Within r2SCAN+rVV10, isolated Ag atom on defective free-standing ML 1H-MoS2 (one V_S, upper S sublayer) (as adsorbed, bottom-side approach) (remark: this method missed its lab check) is found to have an out-of-plane position relative to the sheet centre plane of -3.42 angstrom.